First-principles data

MS2 gives Y2SSe2 [Immm] a hole effective mass (harmonic mean over directions) of 0.456 m_0.
r2SCAN meta-GGA gives LiMgZrAu [F-43m] a hole effective mass (harmonic mean over directions) of 0.309 m_0.
vdW-DF3-opt2 gives NaBaP [P4/nmm] a hole effective mass (harmonic mean over directions) of 0.333 m_0.
vdW-DF predicts that NaSnAs [P3m1] has a hole effective mass (harmonic mean over directions) of 0.348 m_0.